Relaxed structures from a DFT study of the Se vacancy at the Se core of the 30° Shockley partial in ZnSe (F-43m)

They can include metastable forms and reference structures, such as a clean host or a free molecule. Learned potentials proposed many of the starting structures, and made any amorphous part.

The defect in the dipole's cell (Se287Zn288, charge +1, net moment 1 μB), relaxed in r2SCAN:
575
Lattice="21.4935 -19.6491 0.9503 20.2659 19.6491 -1.1305 0 0 16.0278" pbc="T T T"
Zn 27.226 10.282 -0.566
Se 11 9.369 -0.488
Se 24.936 9.415 -0.459
Se 27.209 12.715 -0.547
Zn 10.984 6.881 -0.41
Zn 24.962 6.977 -0.426
Se 18 9.397 -0.371
Zn 13.323 10.187 -0.411
Zn 20.314 10.229 -0.386
Se 13.343 12.662 -0.422
Se 20.321 12.682 -0.378
Zn 15.675 13.466 -0.365
Zn 22.636 13.552 -0.437
Se 22.674 16.001 -0.385
Zn 22.731 3.68 -0.258
Se 15.713 6.128 -0.339
Se 22.673 6.126 -0.348
Zn 18.027 6.941 -0.326
Zn 18.067 16.75 -0.292
Se 20.444 2.844 -0.222
Zn 15.779 3.672 -0.247
Se 25.238 -0.437 -0.06
Zn 20.584 0.394 -0.079
Zn 27.484 0.459 -0.092
Se 23.106 -3.707 0.105
Zn 11.467 -2.865 0.144
Zn 25.415 -2.898 0.137
Se 30.195 -3.629 0.245
Se 27.858 -6.967 0.287
Se 9.191 -3.696 0.304
Zn 9.247 -6.118 0.375
Zn 30.175 -6.133 0.352
Zn 32.548 -2.906 0.576
Zn 4.591 -2.317 0.589
Se 37.218 -3.718 0.651
Se 32.776 -0.408 0.85
Se 39.704 -0.441 0.798
Zn 3.138 0.017 0.795
Zn 37.433 0.422 0.85
Se 37.616 2.869 1.054
Se 2.926 2.624 1.226
Zn 33.095 3.803 1.187
Se 33.071 6.222 1.237
Zn 30.743 0.672 1.4
Se 30.764 3.039 1.441
Zn 5.218 3.532 1.424
Zn 28.414 7.038 1.43
Se 28.404 9.464 1.416
Zn 26.013 13.636 1.414
Zn 7.531 6.88 1.504
Zn 23.772 10.245 1.546
Se 9.938 2.81 1.64
Se 12.205 6.115 1.605
Se 26.137 6.157 1.572
Se 14.506 9.393 1.598
Se 21.47 9.399 1.614
Zn 16.828 10.202 1.629
Se 16.837 12.662 1.635
Se 23.751 12.688 1.556
Zn 19.161 13.482 1.63
Zn 21.526 16.784 1.641
Zn 12.246 3.649 1.698
Zn 26.164 3.721 1.659
Se 19.201 6.123 1.682
Zn 14.524 6.929 1.651
Zn 21.503 6.952 1.653
Se 19.203 15.934 1.699
Se 7.764 -0.469 1.812
Se 23.903 2.847 1.753
Se 16.969 2.857 1.77
Zn 19.271 3.672 1.772
Se 14.824 -0.409 1.924
Se 21.764 -0.435 1.941
Se 28.708 -0.409 1.937
Zn 10.035 0.345 1.904
Zn 17.118 0.406 1.916
Zn 24.049 0.401 1.923
Se 19.604 -3.692 2.083
Zn 14.944 -2.857 2.082
Zn 21.913 -2.89 2.092
Zn 19.693 -15.967 2.152
Se 19.724 -13.51 2.225
Zn 22.062 -12.719 2.245
Se 22.054 -10.255 2.243
Zn 17.416 -9.392 2.237
Se 24.354 -6.981 2.224
Se 17.366 -6.943 2.192
Zn 19.683 -6.148 2.179
Se 12.65 -3.677 2.151
Se 26.63 -3.691 2.164
Zn 28.951 -2.899 2.204
Zn 15.131 -12.631 2.274
Se 15.096 -10.192 2.284
Zn 24.378 -9.452 2.291
Zn 26.669 -6.169 2.273
Zn 12.718 -6.117 2.25
Zn 8.005 -2.815 2.307
Se 26.713 -13.622 2.371
Se 29.025 -10.283 2.383
Zn 10.45 -9.375 2.396
Zn 31.335 -9.439 2.447
Se 31.346 -6.952 2.375
Se 10.418 -6.945 2.365
Zn 33.681 -6.17 2.526
Se 5.676 -3.563 2.527
Se 33.728 -3.689 2.581
Zn 36.085 -2.893 2.659
Se 1.52 -0.43 2.806
Se 36.253 -0.426 2.841
Zn 40.978 0.39 2.751
Zn 34.007 0.473 2.875
Zn 36.507 3.721 3.069
Se 34.172 2.901 3.17
Zn 31.913 7.04 3.254
Se 29.594 6.242 3.421
Zn 27.22 10.294 3.413
Se 27.187 12.73 3.39
Se 6.451 2.798 3.495
Zn 29.56 3.832 3.459
Se 8.724 6.113 3.535
Se 11.02 9.411 3.517
Se 24.934 9.416 3.54
Zn 8.751 3.643 3.607
Zn 11.036 6.937 3.593
Zn 24.963 6.977 3.577
Se 17.991 9.389 3.636
Zn 13.343 10.211 3.594
Zn 20.304 10.208 3.621
Se 13.355 12.681 3.584
Se 20.297 12.657 3.633
Zn 15.688 13.48 3.639
Zn 22.608 13.492 3.578
Se 22.625 15.93 3.639
Se 13.466 2.861 3.724
Se 27.34 2.886 3.667
Zn 22.732 3.68 3.749
Se 15.709 6.125 3.666
Se 22.673 6.126 3.657
Zn 18.022 6.934 3.679
Zn 18.08 16.774 3.71
Zn 6.828 0.336 3.835
Se 20.445 2.844 3.786
Zn 15.776 3.669 3.756
Se 11.327 -0.415 3.912
Se 18.29 -0.42 3.936
Se 25.237 -0.436 3.946
Zn 13.616 0.408 3.893
Zn 20.587 0.394 3.931
Zn 27.483 0.46 3.914
Se 20.85 -16.805 4.135
Zn 23.223 -16.061 4.118
Se 16.117 -3.676 4.096
Se 23.106 -3.707 4.113
Zn 11.461 -2.853 4.141
Zn 18.423 -2.871 4.075
Zn 25.415 -2.897 4.144
Se 23.22 -13.575 4.229
Zn 18.587 -12.676 4.23
Se 18.57 -10.223 4.239
Zn 20.896 -9.43 4.242
Se 20.856 -6.969 4.191
Zn 23.174 -6.172 4.217
Zn 16.196 -6.124 4.192
Se 16.257 -13.482 4.268
Zn 25.542 -12.748 4.335
Se 25.545 -10.272 4.304
Zn 13.932 -9.372 4.292
Se 27.86 -6.964 4.292
Se 13.885 -6.932 4.254
Se 9.183 -3.703 4.276
Se 30.195 -3.627 4.251
Se 11.617 -10.181 4.391
Zn 27.864 -9.45 4.371
Zn 9.237 -6.131 4.365
Zn 30.177 -6.131 4.358
Zn 32.548 -2.905 4.581
Se 37.233 -3.704 4.657
Zn 4.667 -2.857 4.654
Se 39.768 -0.418 4.772
Zn 37.476 0.417 4.841
Se 4.744 -0.429 4.884
Se 32.771 -0.407 4.852
Zn 2.504 0.431 4.891
Se 37.629 2.868 5.056
Zn 33.094 3.806 5.192
Se 33.07 6.225 5.242
Zn 30.74 0.676 5.405
Se 30.762 3.043 5.448
Zn 5.207 3.65 5.406
Zn 28.411 7.046 5.431
Se 28.392 9.474 5.408
Zn 26.063 13.473 5.447
Zn 7.537 6.909 5.52
Se 9.983 2.856 5.646
Se 12.22 6.139 5.616
Se 26.137 6.156 5.576
Se 14.51 9.402 5.607
Se 21.463 9.384 5.622
Zn 16.831 10.206 5.638
Zn 23.767 10.214 5.556
Se 16.833 12.665 5.645
Se 23.754 12.652 5.566
Zn 19.155 13.482 5.641
Zn 12.288 3.68 5.712
Zn 26.165 3.721 5.665
Se 19.195 6.115 5.689
Zn 14.538 6.941 5.661
Zn 21.498 6.938 5.66
Se 19.195 15.937 5.709
Zn 21.52 16.772 5.655
Se 23.903 2.845 5.76
Se 16.961 2.852 5.777
Zn 19.265 3.664 5.779
Se 14.797 -0.407 5.925
Se 28.707 -0.408 5.943
Zn 10.24 0.424 5.936
Zn 17.099 0.401 5.92
Zn 24.051 0.4 5.932
Se 8.001 -0.458 5.954
Se 21.766 -0.436 5.95
Zn 19.707 -15.969 6.144
Se 19.604 -3.693 6.09
Zn 14.934 -2.855 6.088
Zn 21.914 -2.891 6.099
Se 24.328 -16.786 6.184
Se 19.734 -13.513 6.224
Zn 22.075 -12.732 6.233
Se 22.06 -10.263 6.245
Zn 17.415 -9.392 6.242
Se 24.356 -6.987 6.233
Se 17.366 -6.944 6.199
Zn 19.683 -6.147 6.185
Se 12.635 -3.672 6.153
Se 26.63 -3.691 6.171
Zn 28.951 -2.898 6.21
Zn 15.13 -12.629 6.279
Se 15.094 -10.191 6.29
Zn 24.384 -9.461 6.304
Zn 26.67 -6.17 6.28
Zn 12.707 -6.115 6.254
Zn 8.051 -2.873 6.295
Se 26.699 -13.535 6.366
Se 29.029 -10.259 6.395
Zn 10.441 -9.37 6.402
Se 10.402 -6.937 6.369
Se 31.35 -6.942 6.383
Zn 31.342 -9.427 6.457
Zn 33.685 -6.165 6.533
Se 5.788 -3.751 6.615
Se 33.73 -3.684 6.587
Zn 36.086 -2.888 6.662
Se 36.258 -0.42 6.827
Zn 40.896 0.408 6.825
Se 1.426 -0.422 6.938
Zn 34.01 0.473 6.869
Zn 5.938 0.353 6.971
Zn 36.507 3.721 7.067
Se 34.172 2.902 7.172
Zn 31.91 7.041 7.26
Se 6.353 2.78 7.415
Se 29.589 6.249 7.426
Zn 27.232 10.25 7.439
Se 27.211 12.678 7.449
Zn 29.558 3.838 7.465
Se 8.698 6.067 7.54
Se 11.01 9.394 7.525
Zn 8.707 3.574 7.596
Zn 11.011 6.915 7.602
Zn 24.96 6.962 7.586
Se 17.989 9.386 7.644
Se 24.935 9.398 7.551
Zn 13.333 10.2 7.603
Zn 20.302 10.201 7.628
Se 13.346 12.672 7.592
Se 20.294 12.651 7.639
Zn 15.677 13.473 7.649
Zn 22.61 13.469 7.582
Se 22.626 15.913 7.642
Se 13.471 2.861 7.741
Se 27.34 2.888 7.674
Se 15.711 6.125 7.676
Se 22.669 6.116 7.665
Zn 18.024 6.932 7.688
Zn 18.06 16.761 7.721
Se 20.44 2.839 7.794
Zn 15.782 3.669 7.769
Zn 22.729 3.672 7.756
Se 18.28 -0.423 7.941
Zn 13.643 0.412 7.929
Zn 20.58 0.39 7.937
Zn 27.485 0.461 7.922
Se 11.352 -0.418 7.972
Se 25.239 -0.436 7.954
Se 16.112 -3.677 8.1
Se 23.108 -3.708 8.12
Zn 18.42 -2.874 8.081
Se 20.823 -16.788 8.16
Zn 23.174 -15.982 8.185
Zn 18.59 -12.677 8.23
Se 18.572 -10.224 8.243
Zn 20.898 -9.431 8.242
Se 20.857 -6.971 8.195
Zn 23.175 -6.172 8.223
Zn 16.191 -6.126 8.198
Zn 11.469 -2.867 8.16
Zn 25.417 -2.897 8.151
Se 16.26 -13.482 8.27
Se 23.211 -13.523 8.264
Se 25.549 -10.274 8.326
Zn 13.929 -9.372 8.298
Se 27.861 -6.958 8.302
Se 13.879 -6.931 8.257
Se 9.185 -3.695 8.319
Se 30.197 -3.623 8.258
Zn 25.556 -12.755 8.384
Se 11.612 -10.179 8.395
Zn 27.864 -9.442 8.385
Zn 9.241 -6.128 8.385
Zn 30.178 -6.127 8.366
Zn 4.675 -2.919 8.644
Zn 32.55 -2.901 8.588
Se 37.216 -3.711 8.665
Se 39.694 -0.427 8.801
Se 4.87 -0.526 8.911
Se 32.78 -0.404 8.857
Zn 37.42 0.424 8.855
Zn 2.599 0.392 8.985
Se 37.607 2.872 9.066
Zn 33.097 3.805 9.197
Se 33.071 6.224 9.246
Zn 30.746 0.676 9.408
Zn 28.412 7.037 9.448
Se 28.397 9.463 9.441
Se 30.763 3.043 9.451
Zn 5.222 3.511 9.456
Zn 7.527 6.887 9.527
Zn 26.047 13.461 9.48
Se 12.203 6.117 9.62
Se 26.136 6.153 9.588
Se 14.502 9.39 9.614
Se 21.458 9.376 9.629
Zn 16.823 10.197 9.645
Zn 23.764 10.198 9.564
Se 23.744 12.633 9.575
Zn 19.149 13.473 9.649
Se 9.927 2.827 9.652
Zn 12.247 3.651 9.716
Zn 26.164 3.718 9.674
Se 19.192 6.111 9.698
Zn 14.523 6.926 9.667
Zn 21.496 6.931 9.668
Se 16.826 12.657 9.651
Se 19.185 15.928 9.713
Zn 21.512 16.751 9.667
Se 16.961 2.85 9.789
Se 23.902 2.843 9.768
Zn 19.265 3.662 9.788
Se 14.807 -0.412 9.948
Zn 10.098 0.384 9.916
Zn 17.108 0.4 9.934
Zn 24.049 0.398 9.938
Se 21.764 -0.438 9.955
Se 28.712 -0.407 9.951
Se 19.604 -3.697 10.095
Zn 14.942 -2.861 10.098
Zn 21.913 -2.893 10.106
Se 7.83 -0.529 10.096
Se 24.325 -16.817 10.2
Zn 19.678 -15.954 10.163
Se 19.723 -13.501 10.237
Zn 17.417 -9.395 10.248
Se 24.357 -6.981 10.242
Se 17.366 -6.946 10.203
Zn 19.684 -6.153 10.192
Se 12.644 -3.677 10.169
Se 26.632 -3.689 10.179
Zn 28.953 -2.897 10.219
Zn 22.055 -12.699 10.262
Zn 15.133 -12.632 10.284
Se 15.095 -10.193 10.294
Se 22.054 -10.239 10.259
Zn 24.384 -9.453 10.316
Zn 26.671 -6.168 10.291
Zn 12.711 -6.12 10.267
Se 26.712 -13.626 10.392
Se 29.024 -10.276 10.401
Zn 10.443 -9.375 10.412
Se 10.407 -6.943 10.384
Se 31.345 -6.949 10.39
Zn 8.025 -2.919 10.365
Zn 31.336 -9.436 10.464
Zn 33.68 -6.169 10.541
Se 33.724 -3.687 10.595
Se 5.75 -3.769 10.662
Zn 36.079 -2.89 10.673
Zn 40.857 0.414 10.819
Se 1.369 -0.442 10.925
Se 36.249 -0.423 10.854
Zn 34.003 0.473 10.887
Zn 36.503 3.722 11.086
Se 34.168 2.902 11.182
Zn 31.913 7.037 11.266
Se 29.594 6.242 11.438
Se 6.426 2.756 11.527
Zn 29.56 3.831 11.473
Se 11.013 9.4 11.533
Zn 27.225 10.267 11.462
Se 27.199 12.698 11.489
Zn 8.724 3.621 11.637
Se 8.712 6.095 11.552
Zn 11.024 6.925 11.611
Zn 24.961 6.967 11.597
Se 24.933 9.405 11.565
Zn 13.336 10.203 11.61
Zn 20.298 10.196 11.635
Se 20.289 12.643 11.645
Se 13.348 12.674 11.599
Zn 22.602 13.466 11.587
Se 22.615 15.901 11.647
Se 13.448 2.854 11.745
Se 27.34 2.886 11.682
Se 15.7 6.117 11.683
Se 22.67 6.12 11.674
Zn 18.015 6.926 11.695
Se 17.984 9.38 11.651
Zn 15.68 13.474 11.656
Zn 18.062 16.768 11.728
Se 20.443 2.84 11.802
Zn 15.764 3.66 11.774
Zn 22.731 3.675 11.765
Se 18.287 -0.424 11.949
Zn 13.595 0.403 11.922
Zn 20.585 0.391 11.945
Zn 27.484 0.459 11.928
Se 11.289 -0.421 11.962
Se 25.238 -0.437 11.96
Se 16.118 -3.679 12.109
Se 23.107 -3.708 12.127
Zn 18.424 -2.876 12.087
Zn 6.779 0.326 12.074
Se 20.808 -16.787 12.163
Zn 23.156 -15.98 12.194
Zn 18.588 -12.676 12.25
Se 20.856 -6.971 12.207
Zn 23.173 -6.172 12.232
Zn 16.196 -6.128 12.204
Zn 11.468 -2.862 12.167
Zn 25.416 -2.898 12.159
Se 16.258 -13.481 12.281
Se 23.205 -13.523 12.266
Se 25.549 -10.288 12.327
Se 18.57 -10.223 12.254
Zn 13.932 -9.376 12.304
Zn 20.897 -9.432 12.265
Se 27.86 -6.969 12.309
Se 13.885 -6.935 12.265
Se 9.198 -3.725 12.345
Se 30.194 -3.629 12.266
Zn 25.557 -12.771 12.375
Se 11.616 -10.183 12.404
Zn 27.863 -9.455 12.393
Zn 9.24 -6.154 12.405
Zn 30.176 -6.134 12.375
Zn 32.547 -2.907 12.598
Se 37.218 -3.71 12.671
Zn 4.655 -2.896 12.703
Se 39.723 -0.424 12.834
Se 32.772 -0.409 12.868
Zn 2.482 0.416 12.948
Zn 37.443 0.419 12.875
Se 4.697 -0.489 13.035
Se 37.616 2.869 13.079
Zn 33.093 3.803 13.207
Se 33.07 6.222 13.255
Zn 30.74 0.672 13.418
Se 28.401 9.464 13.449
Se 30.762 3.038 13.461
Zn 5.202 3.551 13.49
Zn 7.524 6.876 13.547
Zn 28.414 7.038 13.456
Zn 26.043 13.554 13.515
Se 12.204 6.12 13.631
Se 26.137 6.155 13.597
Se 14.502 9.391 13.621
Se 21.466 9.391 13.637
Zn 23.769 10.23 13.575
Se 23.755 12.67 13.585
Se 9.945 2.822 13.671
Zn 12.252 3.659 13.736
Zn 26.166 3.72 13.681
Se 19.195 6.117 13.704
Zn 14.523 6.929 13.678
Zn 21.499 6.944 13.676
Zn 16.824 10.198 13.654
Se 16.828 12.656 13.658
Zn 19.152 13.473 13.657
Se 19.182 15.924 13.716
Zn 21.5 16.766 13.662
Se 23.904 2.845 13.776
Se 16.96 2.852 13.79
Zn 19.264 3.666 13.793
Se 14.795 -0.41 13.938
Zn 17.098 0.401 13.932
Zn 24.052 0.4 13.945
Se 21.767 -0.436 13.963
Se 28.706 -0.41 13.958
Zn 10.154 0.379 13.998
Se 19.605 -3.693 14.104
Zn 14.941 -2.857 14.103
Zn 21.914 -2.89 14.113
Se 24.306 -16.805 14.19
Zn 19.693 -15.963 14.188
Se 24.355 -6.991 14.247
Se 17.367 -6.945 14.212
Zn 19.683 -6.148 14.2
Se 12.645 -3.677 14.171
Se 26.629 -3.693 14.185
Zn 28.95 -2.901 14.226
Se 7.887 -0.441 14.165
Se 19.727 -13.509 14.25
Zn 22.071 -12.736 14.293
Zn 15.13 -12.631 14.294
Se 22.057 -10.266 14.273
Se 15.095 -10.193 14.303
Zn 24.382 -9.466 14.32
Zn 17.415 -9.393 14.257
Zn 26.668 -6.173 14.295
Zn 12.715 -6.12 14.27
Zn 8.024 -2.857 14.33
Se 26.7 -13.606 14.4
Se 29.023 -10.284 14.412
Zn 10.448 -9.38 14.422
Se 31.344 -6.955 14.398
Se 10.416 -6.95 14.398
Zn 31.333 -9.443 14.475
Zn 33.679 -6.173 14.549
Se 33.725 -3.691 14.603
Se 5.744 -3.659 14.73
Zn 36.081 -2.894 14.681
Se 36.246 -0.426 14.86
Zn 40.915 0.405 14.869
Zn 34.001 0.472 14.893
Se 1.425 -0.449 14.972
Zn 36.502 3.721 15.091
Se 34.168 2.9 15.19
Zn 31.915 7.035 15.275
Se 29.595 6.239 15.444
Zn 5.647 -0.009 15.476
Se 6.294 2.577 15.491
Zn 29.561 3.83 15.481
Zn 8.636 3.477 15.638
Se 8.675 6.002 15.556
Se 27.341 2.885 15.689
Se 13.47 2.86 15.751
Se 18.285 -0.42 15.949
Zn 13.636 0.41 15.941
Se 11.356 -0.422 15.993
Se 16.118 -3.677 16.114
Zn 18.423 -2.871 16.094
Se 20.839 -16.795 16.181
Se 20.855 -6.969 16.212
Zn 23.173 -6.172 16.235
Zn 16.197 -6.125 16.211
Zn 23.228 -16.073 16.262
Se 23.22 -13.586 16.297
Se 16.255 -13.482 16.288
Zn 18.584 -12.676 16.256
Se 25.545 -10.289 16.336
Se 18.568 -10.223 16.261
Zn 13.935 -9.374 16.313
Zn 20.894 -9.429 16.264
Se 13.887 -6.933 16.272
Zn 25.549 -12.773 16.39
Se 11.621 -10.186 16.413
Zn 27.86 -9.453 16.397
